Computed values

Ba2Au2P [C2/m]; r²SCAN+rVV10; volume 29 A^3/atom
YAuGe [P63mc]; r²SCAN; real relative permittivity (n² − k²) at 633 nm 16; Im(ε) at 633 nm 43